Simulation summary

vdW-DF2 predicts that the (0001) surface of CdO in P63/m (5.6 Å film) has a valence band maximum below the vacuum level of 6.08 eV.

HSE06 hybrid DFT gives Pb substituting for Si in CsCl-type RuSi in Pm-3m (1 in 16) a substitution energy E_sub of 4.21 eV.